initially bare wurtzite ZnO(10-10), after adsorbing 0.7 HF per nm², 1.34 nm² cell by r2SCAN+rVV10 (remark: from a provisional projection) -> average O-Zn back-bond ICOHP before surface modification (bonds that stay intact, surface O that receives 1 added H) -2.56 eV, ⟨ICOHP⟩ of intact O–Zn backbonds, after modification, surface O with 1 added H -1.61 eV